Calculated properties

| formula | symmetry | system | theory | remark | Ea of the formula-unit net-transport diffusivity (not tracer) at 300 °C, ∥ c [eV] | log10[Df.u. (cm² s⁻¹)] for net mass transport, not tracer diffusion, at 100 °C, ∥ c | log10[Df.u. (cm² s⁻¹)] for net mass transport, not tracer diffusion, at 300 °C, ∥ c | log10[Df.u. (cm² s⁻¹)] for net mass transport, not tracer diffusion, at 400 °C, ∥ c |
|---|---|---|---|---|---|---|---|---|
| Al3Zr | I4/mmm, No. 139 | D0_23 structure, 0.2 at.% excess Al | PBEsol + transition-state theory with r²SCAN vibrations | the same calculation in r2SCAN missed its lab check on diffusion in compounds; a lower path may exist | 4.94 | -66.3 | -43.0 | -36.6 |
| TiSi2 | Fddd, No. 70 | 0.2 at% Si above stoichiometry, a = short axis, b = intermediate axis, c = long axis | RPBE + transition-state theory with r²SCAN vibrations | the same calculation in r2SCAN missed its lab check on diffusion in compounds; leaves out a mechanism that could be faster; a lower path may exist | 4.00 | -55.6 | -36.7 | -31.5 |